{"formula": "CdHgZn2P2BrCl", "sg": "Cm, #8", "xc": "GGA-PBEsol", "alloy formation enthalpy from the Pmm2 parent compounds CdHgZn2P2Br2 and CdHgZn2P2Cl2 [meV atom⁻¹]": 1.288}